Task: estimate the PET-OMat-S (machine-learned potential) result for SiIn (I-4m2, no. 119).
Answer: volume per atom 21.6 Å3/atom